DFT results

According to HISS, the (100) surface plane of La3B4 (No. 71) (4.8-Å-thick slab) has a work function Φ of 2.46 eV.
According to r2SCAN+SOC, the (10-10) surface plane of Au3Cu2Zn3 (No. 189) (18.1-Å-thick slab) (remark: doubtful: the k-mesh, or the interpolation on it, may be too coarse) has a work function Φ of 4.50 eV.